Calculated properties

At the PBEsol level, the (110) face of NiSbTe (P213) (slab thickness = 8.9 Å) shows an E_vac − EF of 4.51 eV.
According to vdW-DF3-opt2, LaPdPb (P-62m) (remark: doubtful: it includes the strain energy of another functional's geometry) has an E_form of -0.78 eV/atom.
At the HSE06 level, Ga8Al2N4As5P (Pm) (remark: doubtful: it includes the strain energy of another functional's geometry) shows a ΔH_mix relative to Ga4AlN2P3 (R3m) and Ga4AlN2As3 (R3m) of 3.572 meV per atom.
According to HSE06, the (100) face of CrPd2Au6 (C2/m) (slab thickness = 11.5 Å) (remark: not the ground state) has an average DOS within approximately ±0.2 eV of the Fermi level of 0.255 states/eV per atom, a spin polarisation in the vicinity of the Fermi level of 18.88 % and a maximum local spin moment of 3.944 μB.
According to r2SCAN, Cd substituting for Ga in Ga2SnTe (I-42d) (6.25% Cd) has a unit-cell parameter a of 6.201 Å, a unit cell dimension c of 12.58 Å, a ⟨d⟩ from the doped site to its 4 NNs of 2.805 Å and a lattice volume change on a per-atom basis of 0.912 %.
At the PET-OMat-S+D3(BJ) (machine-learned potential) level, a neutral vacant indium site (site 2 of 2) in Sc3In2Al3N8 (P2/m) (32-atom cell, μi = μi(pure element)) shows an E_f of 4.53 eV.
At the LDA level, a freestanding sheet of ZrSe2Cl2 (C2/m) (1 monolayer) shows a calculated minimum direct band gap of 1.443 eV.
At the r2SCAN level, selenium at the iodine position (1-fold site) in RbC2N2I3 (Pmmn) (1 in every 12 substituted) shows a M_tot per cell of 1 μB and a maximum local spin moment of 0.227 μB.